beta-Si3N4 (P63/m), Sb on Si's site, charge 0, spin 1/2, about Cs symmetry, nucleus: N with 3 Si at 1.75 Å, 2.92 Å from the atom with the most spin
functional: DD-PBE0 on HSE06 geometries
remark: this charge is never the stable one
isotropic hyperfine parameter A_iso of ¹⁴N: 7.32 MHz
nitrogen-14 anisotropic hyperfine parameter (A∥ − a)/2: 1.60 MHz
quadrupolar coupling constant CQ for nitrogen-14: -2.12 MHz
spin density integrated over the atom's Voronoi cell: 0.045 electrons